Computed values

## InGa₂AlSb₄ [C2/m]
PBEsol results
volume: 24.3 Å³/atom

## ordered VSe₁.₅Te₀.₅ [P6̄m2], same cell size and shape as Mo₂Se₃Te
rVV10 results
remark: without LO-TO splitting
highest zone-center phonon frequency: 317 cm-1

## Li₂RhGa [F4̄3m]
optB88-vdW results
density of states within about 0.2 eV of the Fermi level: 0.339 states/eV per atom
mean Fermi velocity: 7.559 10⁵ m/s

## LaNiRuGe₂ [I4̄m2]
HSE12s results
elastic constant C33: 157.8 GPa
elastic constant C44: 90.78 GPa
Poisson's ratio (Hill average): 0.237
longitudinal speed of sound in a polycrystal: 5.268 km/s
transverse speed of sound in a polycrystal: 3.094 km/s
elastic Debye temperature: 390.7 K

## Na₂GaF₅ [P4/mmm]
HISS results
lowest optical phonon at the zone centre (negative if imaginary): -120.7 cm⁻¹

## AlGeO₃ [P3̄1m], 10 GPa
DD-r2SCANH results
calculated band gap: 7.24 eV

## Rb4Na2PAs [P-6m2]
r²SCAN results
formation energy: -0.41 eV/atom

## ZnZr₃ [Pmmn]
MS-PBEl results
density of states within about 0.2 eV of the Fermi level: 0.966 states/eV per atom

## CsPbGaCl₆ [P312]
MACE-MPA-0+D3(BJ) (machine-learned potential) results
lowest optical phonon at the zone centre (negative if imaginary): -34.69 cm⁻¹

## K₃ZnF₆ [P1̄]
PBEsol results
volume: 16.3 Å³/atom

## MnCo₄Ga₃ [R3̄m], under biaxial strain of -1.2% in the (0001) plane
HISS results
remark: doubtful
volume: 13.6 Å³/atom

## WNbZrSnS₈ [P1̄]
SevenNet-l3i5 (machine-learned potential) results
shear modulus (Hill average): 18.99 GPa
Young's modulus (Hill average): 48.43 GPa
Poisson's ratio (Hill average): 0.275
longitudinal speed of sound in a polycrystal: 3.642 km/s
transverse speed of sound in a polycrystal: 2.029 km/s
elastic Debye temperature: 239.0 K

## Ba₂SiAl [R3m]
HSE06 results
calculated band gap: 0.00 eV

## Cu₃In₃SeS₅ [P31m]
PBEsol results
remark: without LO-TO splitting
highest zone-center phonon frequency: 335 cm-1

## Ag2SiS3 [P21/c]
r²SCAN results
lowest optical phonon at the zone centre (negative if imaginary): 26.73 cm⁻¹
mean electronic relative permittivity: 5.807
long-wavelength refractive index (mean over directions): 2.410

## Ni₃In₂Se₂ [R3̄m], under biaxial strain of -0.75% in the (112̄0) plane
r²SCAN results
remark: without LO-TO splitting
highest zone-center phonon frequency: 338 cm-1